MnZnO₃ (R32); DFT-PBEsol; largest atomic spin magnetic moment 2.241 μ_B